We ran PBEsol ΔSCF on r2SCAN+rVV10 geometries on a Sn atom (bonded to 4 F, and to 2 O of the surface) of intact adsorbed SnF4 on low-cristobalite SiO2 (101) facet terminated by single silanols at 4.9/nm² (adsorbate coverage of 0.61 per nm²) (remark: not checked against measurements) and found that its Sn 3d5/2 binding energy shift relative to Sn bonded to 4 F in gas-phase SnF4 is -2.24 eV.